a-InGaZnO4 (low density, 5.53 g/cc), O atom (bonded to 2 Ga and 1 Zn at 1.78 to 2.01 Å), undefected host, quenched structure no. 5 by HSE06 on r2SCAN geometries (remark: such values missed their lab check; a learned potential made the glass) → nuclear quadrupole coupling constant C_Q of ¹⁷O 5.77 MHz
a-HfO2 (6.7 OH/nm²), (cyclopentadienyl)tris(dimethylamido)hafnium adsorbed on a full inhibitor layer of hexanethiol (bound by HexSH + OH* → C6H13S* + H2O; 4.2 per nm²), 10 Pa gas pressure, 1.19 nm² cell by transition-state theory on ωB97M-V//r2SCAN+rVV10 (remark: not checked against measurements; one patch of a glass that a learned potential made; with estimated vibrations) → log10(equilibrium coverage) of the molecularly adsorbed species at 250 °C, as a fraction of sites and with reactions neglected -8.3
gaseous MoO2S, name: dioxosulfidomolybdenum by binary-encounter-Bethe (BEB) theory on Hartree-Fock orbitals with an ωB97M-V threshold (remark: not checked against measurements; Hartree-Fock's electronic state may differ from DFT's) → maximum total electron-impact ionization cross section 10.0 Å², electron energy E_max at peak ionization cross section 79 eV
cubic In1 Sb1 (F-43m), glide on (111) with slip vector 1/2[1-10], shuffle set, normal strain of −3% (negative = compressive), energies as enthalpies at that constant normal stress by r2SCAN (remark: not checked against measurements) → γus (normal and lateral relaxation) 629 mJ/m², position of the unstable stacking fault as a fraction of the slip vector (normal and lateral relaxation) 0.5
Gd,Sc-codoped m-ZrO2 (P21/c), 6.25% Gd and 6.25% Sc per cation site, compensating V_O on 3.12% of O sites, zero stress, one Zr28Gd2Sc2O62 special quasirandom structure (SQS) by HSE06 on r2SCAN+rVV10 geometries (remark: not checked against measurements; a more distorted form of the stress-free polar phase is lower; 4f levels left out) → highest occupied electronic level measured from that of the polar Pca2_1 structure, with energies lined up at the anions -0.08 eV, CBO with respect to the polar Pca21 phase, aligned at the anions 0.14 eV
W(NtBu)2(NMe2)2 adsorbed on bare anatase TiO2(101), molecular adsorbate, areal density 0.52 nm⁻² by r2SCAN+rVV10 (remark: not checked against measurements) → ΔE_ads (negative means binding) -2.10 eV
amorphous In-Ga-Zn-O (In:Ga:Zn = 1:3:2), O atom (bonded to 2 Ga and 1 Zn; 2.47 Å from the defect) at an O vacancy (charge +2; the missing O was bonded to 1 In and 3 Ga; nearest metals Ga at 2.2 Å, In at 2.3 Å, Ga at 2.5 Å, Ga at 2.6 Å and Ga at 3.0 Å) by HSE06 on r2SCAN geometries (remark: such values missed their lab check; a learned potential made the glass) → nuclear quadrupole coupling constant C_Q of ¹⁷O -5.99 MHz
AlMe3 adsorbed on bare In0.5Ga0.5As(110), coverage 0.69 per nm², intact by rev-vdW-DF2//r2SCAN+rVV10 (remark: the same calculation in r2SCAN+rVV10 missed its lab check; the alloy is an ordered stand-in; counts from the monomer, though the vapour can be largely dimers) → ΔE_ads (negative means binding) -0.97 eV